First-principles data

B3PW91 predicts that InGaWO6 [P-31c] (-1.5% uniaxial strain along [0001]) has a calculated band gap of 4.43 eV.
DFT (PBEsol) gives Ni$_{6}$TiSi [P4/mmm] a volume of 10.8 Å³ per atom.
DFT-LDA predicts that C$_{18}$H$_{12}$P$_{4}$ [P$\bar{1}$] (pressure: 2 GPa) has a hole mass (harmonic mean over directions) of 0.748 m_e.
PET-OMat-S (machine-learned potential) gives Sc3CoSn3Ge2 [P-62m] an energy of formation of -0.45 eV per atom.
DFT (PBEsol) predicts that InCuPd$_{4}$ [C2/m] has a volume of 14.9 Å³ per atom.
DFT (PBEsol) gives BaPdO3 [P63mc] an energy of formation of -1.60 eV per atom.
r2SCAN+D3(BJ) predicts that C5H3I2N [Fmm2] (+1.5% uniaxial strain along [100], other dimensions held) has a calculated smallest direct gap of 3.665 eV.
DFT (PBEsol) predicts that NaIBr$_{6}$ [P$\bar{1}$] has a volume of 37.5 Å³ per atom.
HSE06 hybrid DFT gives ZrV$_{4}$S$_{10}$ [P$\bar{3}$m1] a net moment of 0.27 μB per atom.
EAM (force field) gives CuPt$_{2}$Co$_{3}$ [C2/m] (remark: without LO-TO splitting) a top optical phonon of 282 cm⁻¹.
MS2 gives InSbTe$_{2}$ [C2/m] a calculated smallest direct gap of 0.545 eV.
PET-OMat-S (machine-learned potential) gives Al$_{4}$NiCo$_{5}$Ta$_{2}$ [I4/mmm] an elastic constant C44 of 112.5 GPa, a Poisson's ratio (Hill average) of 0.300, a longitudinal speed of sound in a polycrystal of 5.701 km/s, a transverse speed of sound in a polycrystal of 3.047 km/s and an elastic Debye temperature of 436.5 K.